DFT results

Within r²SCAN on r²SCAN+rVV10 geometries, a surface Hf atom (bonded to 3 O and 3 F, and to O of the adsorbate; 2.7 Å below the adsorbate-free surface's top heavy atom) beside intact adsorbed Mo(CO)6 on amorphous HfO<sub>2</sub> with 6.7 F atoms/nm² (θ = 0.84 nm⁻²) (remark: one small patch, and a learned potential made the glass; the surface is metastable, as it has a lower form) is found to have a ground-state q<sub>Bader</sub>(Hf) of 2.69 e and a Bader atomic charge q(Hf) in the core-hole final state, hole charge counted of 2.85 e.